At the LAK on r2SCAN geometries level, InGaZnO4 (R3m) containing 3.1×10²¹ cm⁻³ of Sb_Zn defects (25% of Zn sites) (layer-segregated Ga–Zn crystal, periodic neutral dopants, host r2SCAN lattice, Wyckoff site symmetry 1, SOC off) (remark: not checked against measurements; the host is distorted throughout the cell; another form is close in energy, and other methods may prefer it; the valence band edge is ill-defined) shows a calculated average in-gap impurity band energy relative to the VBM of 0.89 eV, a calculated offset from the valence band maximum to the bottom of the in-gap dopant band of 0.34 eV, a calculated top of the impurity band in the band gap, measured from the valence band maximum of 1.09 eV, an electron filling of the in-gap dopant band of 100 %, a Sb-projected weight of the in-gap impurity band of 28 % and an in-gap IB weight on the NN atoms of Sb of 54 %. At the r2SCAN+rVV10 on rescaled rev-vdW-DF2 geometries level, H in place of one Ti atom 4.2 Å below the Si-terminated C49-TiSi2(021) surface (axes a < c < b, H sits at the side of the vacancy, whose formation is included) (remark: the same calculation in rev-vdW-DF2 missed its lab check on pure metals; the real surface would probably be partly covered by its own adatoms) shows a substitutional formation energy of H on the Ti site relative to ½ H2(g) and bulk Ti of 4.02 eV and a segregation energy relative to the equivalent site 4.5 Å below the surface (negative if this site is favored) of 0.07 eV.